Simulation summary

* otherwise H-passivated Si(001)-2×1 surface, reaction SiH2Cl2(g) → SiH2Cl* + Cl* (dissociative adsorption) at neighbouring atoms of two dimers in one row (bare Ge and bare Ge), lateral cell area of 2.36 nm²: transition-state theory on HSE06-D3(BJ)//r²SCAN+rVV10 (remark: r2SCAN+rVV10 missed its lab check on barriers; a barrierless path may exist) log10 of the number of barrier crossings per second per free site from the gas at 1 Torr, 400 °C 3.8, log10 of the number of barrier crossings per second per free site from the gas at 1 Torr, 600 °C 3.3, log10 of the number of barrier crossings per second per free site from the gas at 1 Torr, 800 °C 3.0, log10 of the number of barrier crossings per second per free site from the gas at 1 Torr, 1000 °C 2.9, log10 of the rate coefficient in s⁻¹ for crossing the barrier out of the adsorbed state at 400 °C 10.6, log10 of the rate coefficient in s⁻¹ for crossing the barrier out of the adsorbed state at 600 °C 10.9
* Si(110), with one F on each top Si atom, etch step (*Si)(*SiF)2SiF + HF(g) → (*SiF)2SiF2 + *SiH (HF breaking the Si-Si back bond), 1.25 nm² cell: transition-state theory on r²SCAN+rVV10 (remark: this method missed its lab check on barriers) decadic logarithm of the barrier-crossing frequency per vacant site in s⁻¹ from the gas at 1 Torr and 25 °C -19.8, decadic logarithm of the barrier-crossing frequency per vacant site in s⁻¹ from the gas at 1 Torr and 250 °C -9.9, decadic logarithm of the barrier-crossing frequency per vacant site in s⁻¹ from the gas at 1 Torr and 600 °C -4.6, common logarithm of the rate coefficient in s⁻¹ for crossing the barrier from the adsorbed state at 25 °C -15.0, common logarithm of the rate coefficient in s⁻¹ for crossing the barrier from the adsorbed state at 250 °C -3.5, common logarithm of the rate coefficient in s⁻¹ for crossing the barrier from the adsorbed state at 600 °C 2.6
* a-SiO₂ surface at a coverage of 4.1 F nm⁻², etch step (*O)2SiF2 + HF(g) → (*O)SiF3 + *OH (HF breaking the Si-O back bond), central Si with r(Si–F) = 1.56, 1.58 Å and r(Si–O) = 1.60, 1.61 Å before reaction, scissile bond 1.61 Å, A_cell = 1.45 nm²: transition-state theory on r²SCAN+rVV10 (remark: this method missed its lab check on barriers; one patch of a glass that a learned potential made; one site of one small amorphous model; the surface is metastable, as it has a lower form) decadic logarithm of the barrier-crossing frequency per vacant site in s⁻¹ from the gas at 1 Torr and 25 °C -8.9, decadic logarithm of the barrier-crossing frequency per vacant site in s⁻¹ from the gas at 1 Torr and 250 °C -4.1, decadic logarithm of the barrier-crossing frequency per vacant site in s⁻¹ from the gas at 1 Torr and 600 °C -1.5, common logarithm of the rate coefficient in s⁻¹ for crossing the barrier from the adsorbed state at 25 °C -4.5, common logarithm of the rate coefficient in s⁻¹ for crossing the barrier from the adsorbed state at 250 °C 2.4, common logarithm of the rate coefficient in s⁻¹ for crossing the barrier from the adsorbed state at 600 °C 6.1